First-principles data

crystal	case	theory	remark	m_spin(coated FM slab) − m_spin(uncoated FM slab) [μB per molecule]
clean nickel (111) surface	ordered monolayer of the alcohol C4H10O (R-OH → RO* + ½ H2, R = butyl), 4.81 molecules per nm², 1 per cell	rev-vdW-DF2	not checked against measurements; uncertain by about 0.2 μB	0.1